1. bare cubic TaN(100), distorted, reaction aniline → C6H6N* + H* (by C-H scission, on the surface's metal atoms), 1.54 nm² cell: optB88-vdW//r²SCAN+rVV10 (remark: not checked against measurements; a structure isn't fully relaxed; its electronic state is in doubt; the ideal slab's distortion is peculiar to this cell) reaction energy (from the separated reactants to the adsorbed products, with the surface annealed) -2.31 eV
2. clean (111) face of CoSi2 exposing a Si-Co-Si triple layer, reaction [C4H9S]* + Hf(NMe2)4 → NMe2* + [C4H9S]Hf(NMe2)3 (Hf(NMe2)4 = tetrakis(dimethylamido)hafnium) at a full inhibitor layer of butanethiol (bound by BuSH → C4H9S* + H*; 3.6 per nm²), surface cell area 1.10 nm²: rev-vdW-DF2//r²SCAN+rVV10 (remark: not checked against measurements) reaction energy (from the separated reactants to the separated products) 0.53 eV
3. hydroxylated monoclinic ZrO2(-111), with 4.5 bridging OH per nm², carrying the product of O-H* + Ru(EtCp)(NC4H4) → O-Ru(EtCp)* + pyrrole, reaction Ru(EtCp)* + H2 → RuH(EtCp)* + H* (with that H on an atom that held the fragment), surface cell area 1.33 nm²: ωB97M-V//r²SCAN+rVV10 (remark: not checked against measurements; the precursor's own reaction is doubtful) reaction energy (from the separated reactants to the adsorbed products) -1.13 eV
4. pristine TiN(100), reaction C8H17S* + H2 → OctSH + H* at a full inhibitor layer of 1-octanethiol (bound by OctSH → C8H17S* + ½ H2; 5.6 per nm²), surface cell area 1.78 nm²: optB88-vdW//r²SCAN+rVV10 (remark: r2SCAN+rVV10 missed its lab check on layers' densities and losses) reaction energy (from the separated reactants to the adsorbed products) 0.99 eV, reaction energy (from the separated reactants to the separated products) 2.71 eV, reaction energy (from the separated reactants to the separated products, with the surface annealed) 2.44 eV, desorption energy of the gaseous product 1.73 eV
5. amorphous SiO2 with 4.1 OH per nm², reaction AlH3(NMe3) → AlH3* + NMe3 (AlH3(NMe3) = trihydrido(trimethylamine)aluminium), 1.45 nm² cell: rev-vdW-DF2//r²SCAN+rVV10 (remark: not checked against measurements; one patch of a glass that a learned potential made; the slab has a lower form) reaction energy (from the separated reactants to the adsorbed products) -0.28 eV, reaction energy (from the separated reactants to the separated products) 0.24 eV, desorption energy of the gaseous product 0.52 eV
6. disordered RuO2 layer on Ru(0001), with 3.8 OH per nm² (a model of ruthenium's native oxide), reaction Ti(NMe2)4 → Ti(NMe2)3* + NMe2* (Ti(NMe2)4 = tetrakis(dimethylamido)titanium), 1.57 nm² cell: optB88-vdW//r²SCAN+rVV10 (remark: not checked against measurements; its electronic state is in doubt; one patch of a glass that a learned potential made; other bonds change too) reaction energy (from the separated reactants to the adsorbed products, with the surface annealed) -2.39 eV
7. Co native oxide surface model: wurtzite CoO(0001), 5.7 OH/nm², all bridging, reaction O-H* + Mo(NtBu)2(NMe2)2 → O-Mo(NtBu)(NHtBu)(NMe2)2* (Mo(NtBu)2(NMe2)2 = bis(tert-butylimido)bis(dimethylamido)molybdenum), surface cell area 1.40 nm²: optB88-vdW//r²SCAN+rVV10 (remark: not checked against measurements; this method nearly closes the oxide's gap) reaction energy (from the separated reactants to the adsorbed products) -2.19 eV
8. bare W(110), reaction SiH3(NSi2H6) → SiH3* + NSi2H6* at a full inhibitor layer of aniline (bound by aniline → C6H6N* + ½ H2; 2.7 per nm²), 1.48 nm² cell: r²SCAN+rVV10 (remark: not checked against measurements; other bonds change too) reaction energy (from the separated reactants to the adsorbed products) -1.72 eV
9. amorphous HfO2 with 6.7 OH per nm², reaction O-H* + HfCl4 → O-HfCl3* + HCl at a full inhibitor layer of benzotriazole (bound by benzotriazole + OH* → C6H4N3* + H2O; 4.2 per nm²), less one molecule per cell,, 1.19 nm² cell: optB88-vdW//r²SCAN+rVV10 (remark: not checked against measurements; one patch of a glass that a learned potential made) reaction energy (from the separated reactants to the separated products) -0.60 eV
10. AlN(0001), with NH2 on three in four of the top Al atoms and NH3 on the rest, carrying the product of Mo(PhEt)2 → Mo(PhEt)* + PhEt, reaction Mo(PhEt)* + H2 → MoH(PhEt·H)*, surface cell area 1.00 nm²: rev-vdW-DF2//r²SCAN+rVV10 (remark: not checked against measurements; its electronic state is in doubt; the path runs on past a lower product; the polar slab has an unscreened field; the precursor's own reaction is doubtful; the reference surface relaxed to a lower form) reaction energy (from the separated reactants to the adsorbed products) 0.69 eV
11. clean (110) facet of Mo, reaction MoF6 → MoF6* (between the inhibitors) at a full inhibitor layer of 3-hexyne (bound by hexyne → C6H9* + ½ H2; 3.3 per nm²), surface cell area 1.54 nm²: rev-vdW-DF2//r²SCAN+rVV10 (remark: not checked against measurements) reaction energy (from the separated reactants to the adsorbed products) -1.00 eV
12. amorphous TiO2 with 4.1 OH per nm², carrying the product of O-H* + Mo(cht)(CO)3 → O-Mo(CO)3(cht·H)*, reaction Mo(CO)3(cht·H)* + H2 → Mo(CO)2(cht·H)(H2)* + CO, 1.46 nm² cell: rev-vdW-DF2//r²SCAN+rVV10 (remark: not checked against measurements; one patch of a glass that a learned potential made) reaction energy (from the separated reactants to the adsorbed products) 0.74 eV, reaction energy (from the separated reactants to the separated products) 1.05 eV, desorption energy of the gaseous product 0.31 eV
13. bare NiSi(010), in the setting Pnma, whose b is the shortest axis, reaction Ru(EtCp)2 → Ru(EtCp)* + EtCp* (Ru(EtCp)2 = bis(ethylcyclopentadienyl)ruthenium) at a full inhibitor layer of aniline (bound by aniline → C6H6N* + H*; 2.7 per nm²), less one molecule per cell,, 1.13 nm² cell: rev-vdW-DF2//r²SCAN+rVV10 (remark: not checked against measurements; the slab has a lower form) reaction energy (from the separated reactants to the adsorbed products) -1.36 eV
14. clean (110) facet of Ta, reaction HfCl4 → HfCl3* + Cl* at a full inhibitor layer of aniline (bound by aniline → C6H6N* + ½ H2; 2.4 per nm²), surface cell area 1.23 nm²: r²SCAN+rVV10 (remark: not checked against measurements) reaction energy (from the separated reactants to the adsorbed products) -0.99 eV
15. Si0.5Ge0.5(100)-(2×1) with the dangling bond of each dimer atom saturated by one H, reaction Si-H* + RuCp2 → Si-Ru(C5H5)* + CpH (with further changes of bonds; RuCp2 = bis(cyclopentadienyl)ruthenium), surface cell area 1.22 nm²: r²SCAN+rVV10 (remark: not checked against measurements; one random arrangement of the alloy; other bonds change too) reaction energy (from the separated reactants to the separated products) 0.29 eV
16. Ru(0001), with a full layer of H in fcc hollows, reaction Hf(NEtMe)4 → C12H31HfN4* + H* (by C-H scission; Hf(NEtMe)4 = tetrakis(ethylmethylamido)hafnium), 1.01 nm² cell: optB88-vdW//r²SCAN+rVV10 (remark: not checked against measurements) reaction energy (from the separated reactants to the adsorbed products, with the surface annealed) -0.86 eV